Simulation summary

Pb₂Hf₄C₃ (R3̄m, no. 166) / r²SCAN / calculated band gap 0.00 eV